Computed values

## orthorhombic PdCu₂Se₄ in No. 74, neutral palladium vacancy, relative to the pure elements, supercell of 28 atoms
HSE06 results
remark: doubtful: it includes the strain energy of another functional's geometry
defect formation enthalpy ΔH_f: 1.50 eV

## monoclinic Y₂MnNiO₆ in No. 12, neutral yttrium vacancy, relative to the pure elements, supercell of 40 atoms
GAM results
remark: doubtful: it includes the strain energy of another functional's geometry
defect formation enthalpy ΔH_f: 8.59 eV

## monoclinic TiMoNi₄Si₉ in No. 8, neutral nickel vacancy (site 4 of 4), supercell size: 45 atoms
HISS results
electronic DOS in a window of about ±0.4 eV centered on the Fermi energy: 0.291 states/eV per atom

## monoclinic Pb₃SeTe₂ in No. 15
r²SCAN results
formation energy from the elements: -0.55 eV/atom

## monoclinic TaMoS₃Se in No. 8, fluorine on the sulfur site (site 1 of 3), 1 out of 18
r2SCAN+D3(BJ) results
ΔE_sub: -1.87 eV

## RuCoCu2Al6 in P3m1
BLYP results
electronic DOS in a window of about ±0.2 eV centered on the Fermi energy: 0.341 states/eV per atom

## (110) monoclinic CoNi₄Al₅ surface in No. 12, film thickness 7.6 Å
PBEsol results
work function φ: 4.57 eV

## orthorhombic Nb₆Fe₂CuNi in No. 42
GAM results
electronic DOS in a window of about ±0.4 eV centered on the Fermi energy: 1.176 states/eV per atom

## K2TiS3 in C2/c, Bi substituting for Ti, 1 in 4
revPBE0 results
remark: doubtful: a missing or small moment may come from starting with too little spin, or none
calculated widest gap in the density of states around E_F: 1.734 eV
calculated energy gap between occupied and unoccupied states: 0.000 eV
net spin magnetization integrated over the cell: 0.000 μB
highest spin moment of any atom: 0.000 μB

## (100) tetragonal LaFeIrSi₂ surface in No. 119, film thickness 10.2 Å
HSE06 results
remark: doubtful: it includes the strain energy of another functional's geometry
surface energy γ: 1.07 J/m^2

## IrNi4, (100) film, about 8 Å thick ({310} on the underlying cubic axes)
r²SCAN results
total magnetic moment per atom: 0.84 μB per atom

## cubic HfCrRuAl in No. 216
PBEsol results
remark: doubtful: the moment doesn't fit the electron count, so bands are partly filled on this k-mesh
highest spin moment of any atom: 2.560 μB

## rhombohedral Rb₃NbSe₃Te in No. 160, neutral antisite niobium on the tellurium sublattice, supercell size: 32 atoms
vdW-DF-cx results
calculated widest gap in the density of states around E_F: 0.619 eV
calculated energy gap between occupied and unoccupied states: 0.619 eV

## trigonal ordered Ga₀.₅Al₀.₅As in No. 164, silicon on the gallium site, 1 out of 9
optB88-vdW results
remark: doubtful: it includes the strain energy of another functional's geometry
ΔE_sub: 0.60 eV

## SnNi2Se3 in P-3m1
MACE-MPA-0 (machine-learned potential) results
remark: without LO-TO splitting
highest optical phonon frequency at Γ: 242 cm⁻¹

## rhombohedral Ti₂PS₂ in No. 166, atomically thin sheet, 1L nanosheet
vdW-DF3-opt2 results
energy of cleavage: 0.44 J/m^2

## (100) orthorhombic ZnInNO surface in No. 29, film thickness 8.8 Å
SOGGA results
remark: doubtful: it includes the strain energy of another functional's geometry
surface energy γ: 1.15 J/m^2

## tetragonal Ga₃Al₂N₂P₃ in No. 119, neutral antisite nitrogen on the phosphorus sublattice (next to 4 Al), supercell size: 50 atoms
HSE06 results
average outward displacement of the defect's nearest neighbors: -0.315 Å
largest atomic shift in the host crystal: 0.317 Å

## GaAl2BN4 in I-4
PBEsol results
volume: 9.4 A^3/atom

## (010) orthorhombic MgCdZnTe₃ surface in No. 44, film thickness 8.9 Å
HSE06 results
surface energy γ: 0.27 J/m^2

## hexagonal Zr₃N₂S in No. 194, neutral native nitrogen interstitial, supercell size: 48 atoms
HSE03 results
electronic DOS in a window of about ±0.4 eV centered on the Fermi energy: 0.287 states/eV per atom

## (100) tetragonal CaPdPtGe₂ surface in No. 129, film thickness 6.5 Å
HSE06 results
work function φ: 4.10 eV

## Ti6MnP2 in P-62m
PBEsol results
B_0: 161 GPa

## hexagonal SrCaNI in No. 186, neutral calcium vacancy, relative to the pure elements, supercell of 32 atoms
PET-OMat-S+D3(BJ) (machine-learned potential) results
defect formation enthalpy ΔH_f: 4.77 eV

## (112̄0) hexagonal Mn₄AlSnC₂ surface in No. 187, film thickness 7.3 Å
r²SCAN results
remark: not the ground state; doubtful
surface energy γ: 1.42 J/m^2

## tetragonal SmB₂C₂ in No. 127
PBEsol+SOC results
total magnetic moment per atom: 1.11 μB per atom

## SrCa5S6 in C2/m, (010) surface, 6.0 Å film
r²SCAN results
EA: 2.47 eV

## monoclinic Sc₂Ir₃In₂ in No. 8
MACE-MPA-0 (machine-learned potential) results
volume: 18.8 A^3/atom

## (110) tetragonal CoPtCu₂ surface in No. 99, film thickness 7.5 Å
PBEsol results
surface energy γ: 2.23 J/m^2

## tetragonal La₂Y₂Ge₂O in No. 139
r²SCAN results
unit cell dimension a: 4.571 Å
unit-cell edge length c: 16.35 Å
density ρ: 5.999 g/cm3
mean NN distance: 2.691 Å
average distance between Ge and its 9 nearest neighbours: 3.212 Å

## rhombohedral ordered In₀.₅Ga₀.₅AlO₃ in No. 148
DD-PBE0 results
calculated widest gap in the density of states around E_F: 6.136 eV
calculated energy gap between occupied and unoccupied states: 6.136 eV

## cubic Cs₂TaBr₆ in No. 225, neutral tantalum vacancy, supercell size: 36 atoms
rev-vdW-DF2 results
electronic DOS in a window of about ±0.4 eV centered on the Fermi energy: 0.528 states/eV per atom